DFT results

| Formula | System | Functional | Remark | Average bond length for the stretching mode [Å] |
|---|---|---|---|---|
| low-cristobalite SiO2(101) (single-silanol coverage: 4.9 nm⁻²) | band of the Si-O stretch of OH bonded to Si (mixed with the bend of OH bonded to Si; motion of the slab's own bonds; 8 modes per cell) at the reacting site before the step O-H* + HfCl4 → O-HfCl3* + HCl, 1.6 nm² cell | DFT-PBEsol | - | 1.641 |
| Si(111), with one OH on each top Si atom | band of the symmetric Si-O stretch of O bonded to two Si (mixed with the symmetric Si-C stretch of CH3 bonded to Si; one mode per cell) at the reacting site after the step O-H* + SiMe3(NMe2) → O-SiMe3* + HNMe2, 1.2 nm² cell | rev-vdW-DF2 | an idealized termination; the product may have lower forms | 1.656 |
| β-Si3N4(0001) surface terminated with 6.0 NH2 and 6.0 NH per nm² | band of the antisymmetric N-H stretch of weakly hydrogen-bonded NH2 bonded to Si (one mode per cell) at the reacting site before the step N-H* + SiHCl3 → N-SiHCl2* + HCl, 1.5 nm² cell | rev-vdW-DF2 | - | 1.021 |